Calculated properties

Calculations on MnPt$_{2}$Fe (space group Pmmm) (-1% [010] uniaxial strain) with GGA-PBEsol yield a calculated band gap of 0.0 eV.

Calculations on V2GeO4F2 (space group Pnma) with HSEsol yield a calculated band gap of 2.6 eV.

Calculations on KGaSe2 (space group I-42d) (+2.4% biaxial strain in the (001) plane) with HSE06@PBE yield a calculated band gap of 2.4 eV.

Calculations on PdBi (space group P2$_{1}$/c) with SCAN yield a calculated band gap of 0.0 eV. When PdBi (orthorhombic, Cmc21) is measured, the band gap is 0 eV (a metal, no gap).

Calculations on Co$_{3}$Nb (space group Pm-3m) (same cell size and shape as NbRu$_{3}$) with GGA-PBE yield a calculated band gap of 0.0 eV.

With GW (G0W0 from PBE), we obtain for 2H-silicon carbide (under biaxial strain of +1.5% in the (0001) plane) a calculated band gap of 3.3 eV. In experiments on unstrained SiC (2H, P63mc), the band gap is 3.3 eV (298 K, indirect, approximate).

With PW91, we obtain for a sheet of GeBi2S2Te2 (+3.2% uniaxial strain in its plane, at right angles to a shortest lattice vector) a calculated band gap of 0.7 eV.

With GW (G0W0 from PBE), we obtain for MgScS2I (space group I-4m2) a calculated band gap of 3.8 eV.

Calculations on NbInP$_{2}$I$_{2}$ (space group P2/m) with r²SCAN+rVV10 yield a calculated band gap of 0.0 eV.

With GGA-PBE, we obtain for a sheet of Sc4Te3Se3 a calculated band gap of 0.7 eV.

Calculations on AlScYN$_{3}$ (space group Imm2) (-1.2% [001] uniaxial strain) with GGA-PBEsol yield a calculated band gap of 0.5 eV.

With GGA-PBEsol, we obtain for magnesium hafnate (MgHfO$_{3}$) (space group Cmce) a calculated band gap of 3.3 eV.

Calculations on CoFe$_{3}$ (space group Pm-3m) with GGA-PBE yield a calculated band gap of 0.0 eV.

With GGA-PBE, we obtain for ordered Hf$_{0.5}$Ti$_{0.5}$O$_{2}$ (space group P2$_{1}$/c) (applied [001]–[010] shear of +2.25%) a calculated band gap of 2.1 eV. Experimentally, Hf0.5Ti0.5O2 (orthorhombic, Pbcn) has an optical gap of 3.42 eV (nanostructure, nanocrystalline sputtered film, allowed indirect transition, optical transmission).

Calculations on GaB$_{4}$P$_{5}$ (space group Cm) ((001) plane strained biaxially by +2.4%, remaining dimensions unchanged) with GGA-PBEsol yield a calculated band gap of 0.5 eV.

Calculations on CdSc (space group Pm-3m) (same cell size and shape as ScAg) with GGA-PBEsol yield a calculated band gap of 0.0 eV.